formula	symmetry	system	method	remark	highest stable charge [e]
ordered Hf0.5Zr0.5O2	Pc, #7	Ga on the Hf site neighboring Sc on the Hf site, atomically ordered alloy	HSE06	the host may rearrange around Ga_Hf–Sc_Hf(+1); a lower state of Ga_Hf–Sc_Hf(+1) may be missing; shallow levels aren't counted	1